DFT results

At the LDA+U level, the (110) surface of Cu2GeSe3 (Cmc21) (11.7 Å film) shows an ionization potential of 5.40 eV.
According to HSE06+D3, a two-dimensional crystal of monoclinic Sn3GeSSe7 (Cm, No. 8) (2-layer stack) (remark: doubtful) has an ionization potential of 6.41 eV.
At the HSE06 level, the (010) facet of monoclinic Li2NbO3 (lithium niobium oxide) (C2/m, No. 12) (t_film = 8.8 Å) shows an ionization potential of 4.76 eV.
According to optB88-vdW, a (010)-oriented film of IrAsTe (≈12 Å thick, Te → Se substitution at the outermost Te sites) has an ionization potential of 5.49 eV.
At the HISS+SOC level, a (010)-oriented film of CaInBr3 (calcium indium bromide) (≈14 Å thick, In → Ag substitution at the outermost In sites) shows an ionization potential of 6.78 eV.
At the HSEsol level, a neutral S vacancy in a sheet of Hf3S3Se2Te (36-atom cell) (remark: doubtful) shows an ionization potential of 4.74 eV.
According to HSE06+D3(BJ), a sheet of AsP (P2/m) (1 layer) (remark: doubtful: this k-mesh is coarse for a metal) has an ionization potential of 6.25 eV.
At the PBEsol level, the (100) facet of orthorhombic SnSi4C2Ge3 (Imm2, No. 44) (t_film = 3.5 Å) shows an ionization potential of 5.07 eV.
At the LDA level, a (11-20) film of HgGeS (about 9 Å thick, with Si for the outermost Ge) shows an ionization potential of 5.28 eV.
According to optPBE-vdW, the (010) facet of orthorhombic BaAu2GeTe4 (I222, No. 23) (t_film = 4.0 Å) has an ionization potential of 5.34 eV.
At the rev-vdW-DF2 level, the (010) surface of MgZn2S2Te (Imm2) (10.2 Å film) shows an ionization potential of 5.18 eV.
At the HSE06 level, the (010) surface of Ba4Bi2S (C2/m) (9.6 Å film) shows an ionization potential of 2.33 eV.
According to LDA, the (100) facet of orthorhombic BaS3 (barium trisulfide) (Aea2, No. 41) (t_film = 6.8 Å) has an ionization potential of 4.69 eV.
At the HLE16 level, the (11-20) facet of rhombohedral CdZn3Te4 (cadmium zinc telluride) (R3m, No. 160) (t_film = 6.5 Å) shows an ionization potential of 6.71 eV.
At the HSE06 level, the (010) facet of orthorhombic K2AuCoO4 (potassium gold cobalt oxide) (Amm2, No. 38) (t_film = 6.6 Å) shows an ionization potential of 4.89 eV.
At the r2SCAN level, the (11-20) facet of rhombohedral Ca2AuO2Br (R-3m, No. 166) (t_film = 5.7 Å) shows an ionization potential of 4.22 eV.